Calculated properties

interstitial C near the interface of SiO2 on the polar faces of 4H-SiC, 3.3 Å into the amorphous SiO2 from interface 1, the Si face, (0001), of 4H-SiC against SiO2, bonded to 1 O + 1 Si at charge +2, bonded to 1 O + 2 Si at charge -2 by HSE (remark: one site in one model; includes a wider rearrangement of the stack; this method missed its lab check; includes rebonding) => vertical charge transition level (charge -1 to 0) above the valence-band maximum of 4H-SiC 0.82 eV, relaxation energy after the vertical transition from charge -1 to 0 1.89 eV, mass-weighted structural difference between the equilibrium geometries in charge states 0 and -1 4.9 amu^½ Å